Simulation summary

Within DFT-PBEsol, a (001)-cut slab of NaAsF$_{6}$ (≈8-Å-thick layer with the outermost F substituted by Br, indices in the ordered crystal's lattice basis) is found to have an average distance from each atom to its closest neighbor of 1.909 angstrom, a thickness excluding van der Waals radii of 9.133 angstrom and a nearest-neighbor distance between a substituted site and the rest of the film of 2.332 angstrom.
Within PBE+U, ordered Ba$_{0.5}$Ca$_{0.5}$Cu$_{2}$O$_{2}$ (space group I-4m2) is found to have an electron effective mass of 0.66 m_0.
InGa$_{5}$N$_{6}$ (space group Pm) was studied in DFT-PBE, where its a-axis lattice constant equals 5.682 angstrom, its lattice constant b equals 3.271 angstrom and its cell parameter along the c axis equals 8.034 angstrom.
In experiments on In0.5Ga0.5P (phase not stated), the band gap is 1.86 eV (lattice-matched to GaAs; varies with ordering). Within PBEsol+D3, CuAu-type In$_{0.5}$Ga$_{0.5}$P is found to have a calculated band gap E$_{g}$ of 0.99 eV.
A copper-on-cobalt substitution in NiCoO$_{2}$ (space group R-3m) (1 of 7 replaced) was studied in DFT-PBEsol, where its energy of substitution equals 1.69 eV.
A (110)-cut slab of RhPd (approx. thickness: 8 Å, orientation: {100} (parent cubic basis), substitution: Fe for outermost Pd) was studied in WC, where its magnetic moment per atom equals 1.11 μB per atom.
A neutral vacancy on the silicon sublattice (site 2 of 4) in ordered Zr$_{0.5}$Ti$_{0.5}$Si$_{2}$ (space group Amm2) (supercell of 30 atoms) was studied in DFT (r2SCAN), where its density of electronic states g(E) within roughly 0.4 eV on either side of the Fermi level equals 0.279 states/eV per atom.
The (010) surface of TiPtSi2 (space group Pmc21) (6.6 Å film) was studied in optB86b-vdW (remark: doubtful), where its density of electronic states g(E) within roughly 0.2 eV on either side of the Fermi level equals 0.460 states/eV per atom.
Measurements on InN (P63mc) find a band gap of 0.7 eV (300 K, direct). Within hybrid DFT (HSE06), wurtzite InN (space group P63mc) is found to have a calculated band gap E$_{g}$ of 0.75 eV.
A zinc-on-nickel substitution (site 1 of 3) in Fe$_{3}$Co$_{2}$Ni$_{3}$ (space group P-4m2) (16.7% Zn doping) was studied in DFT-PBEsol, where its density of electronic states g(E) within roughly 0.4 eV on either side of the Fermi level equals 0.861 states/eV per atom, its spin polarization near the Fermi level equals -51.72 %, its cell spin magnetic moment equals 25.19 μB and its max. atomic spin moment m$_{s}$ equals 2.652 μB.
ordered BeZn$_{0.5}$Cd$_{0.5}$Se$_{1.5}$Te$_{0.5}$ (space group Pmm2) was studied in PBE+U (remark: doubtful), where its hole effective mass m$_{h}$* harmonically averaged over directions equals 0.527 m_0.
NiZnGa4 (space group C2/m) was studied in DFT-PBEsol, where its average volume per atom equals 16.1 A^3/atom.
Pt$_{2}$Si(101) surface (space group I4/mmm) (t$_{film}$ = 9.9 Å) was studied in DFT-PBEsol, where its density of electronic states g(E) within roughly 0.2 eV on either side of the Fermi level equals 0.307 states/eV per atom.
TiVO$_{4}$ (space group Pc) was studied in DFT-PBEsol (remark: without LO-TO splitting), where its ω$_{max}$(Γ) equals 744 cm-1.
The (010) surface of TiNbGe4 (space group Amm2) (3.7 Å film) was studied in DFT (r2SCAN), where its density of electronic states g(E) within roughly 0.2 eV on either side of the Fermi level equals 0.558 states/eV per atom.
Within DFT (LDA), Ba$_{2}$TiNbS$_{6}$(10-10) surface (space group P-3m1) (t$_{film}$ = 11.5 Å) is found to have a work function φ of 3.97 eV.